Task: estimate the r2SCAN result for tetragonal Li<sub>2</sub>SrRuSi (P4/nmm, #129).
Answer: volume per atom 22.6 A^3/atom

Task: estimate the r2SCAN+rVV10 result for tetragonal K<sub>4</sub>MgSi<sub>2</sub>Se<sub>2</sub> (P-42m, #111).
Answer: volume per atom 29.5 A^3/atom

Task: estimate the r2SCAN result for AgRhO3 (R-3).
Answer: volume per atom 12.2 A^3/atom

Task: estimate the HSE06+D3 result for triclinic InMoO<sub>4</sub>(OH) (P-1, #2).
Answer: volume per atom 14.6 A^3/atom